Calculated properties

According to DFT (r2SCAN), Ni5AgAu2In16 (space group I222) has an average distance from Ni to its 10 nearest neighbors of 2.766 Å.